1. BaCdS2 (Pnma), (001) surface, 20.7 Å film: HISS theoretical smallest direct gap 2.893 eV
2. Zr3Se4, (001) film, thickness ≈ 12 Å: r2SCAN density of states within about 0.2 eV of the Fermi level 0.313 states/eV per atom
3. Pb8Hf4Ti4SeO23 (P1): HSE06 lattice constant a 7.765 Å, lattice constant b 9.204 Å, lattice constant c 9.956 Å
4. cubic TlHgKTe (F-43m, cubic), As-for-Te substitution, 1/8 substitution: PBEsol substitution energy 1.9 eV
5. rhombohedral GaIn2P3 (R3, rhombohedral), neutral missing Ga atom (site 1 of 2), cell size N_atoms = 24: r2SCAN largest shift of a host atom 0.265 Å
6. tetragonal InAu6Cr (P4/mmm, tetragonal), neutral Au antisite on the In site, relative to the pure elements, supercell of 32 atoms: AM05 (remark: not the ground state; doubtful: it includes the strain energy of another functional's geometry) defect formation energy 0.5 eV
7. tetragonal Au4Nb (I4/m, tetragonal): PBEsol volume 17 Å³/atom
8. LaCuIn (P-62m): MACE-MPA-0 (machine-learned potential) shear modulus (Hill average) 26.96 GPa, Young's modulus (Hill average) 69.43 GPa, elastic constant C11 90.10 GPa, elastic constant C12 28.94 GPa, elastic constant C13 46.91 GPa, elastic constant C33 65.56 GPa
9. tetragonal GaPtBa (P4/nmm, tetragonal), (100)-oriented surface, 4.6 Å thin film: r2SCAN work function 1.9 eV
10. orthorhombic Zn4CdS3Te2 (Imm2, orthorhombic), (010)-oriented surface, 8.1 Å thin film: r2SCAN+D3(BJ)-ATM electron affinity 3.7 eV
11. orthorhombic ordered Ba0.375Sr0.625S (Amm2, orthorhombic): MACE-MPA-0 (machine-learned potential) volume 30 Å³/atom
12. tetragonal MgBa2S2I2 (I4/mmm, tetragonal): PET-MAD-S 1.6 (machine-learned potential) bulk modulus 33 GPa